## low-density a-InGaZnO₄ model with ρ = 5.24 g·cm⁻³, Zn atom (bonded to 4 O at 1.93 to 2.10 Å), defect-free quenched configuration #7
r²SCAN results
remark: such values missed their lab check; a learned potential made the glass
⁶⁷Zn quadrupole coupling constant (C_Q): 20.7 MHz
η (EFG): 0.80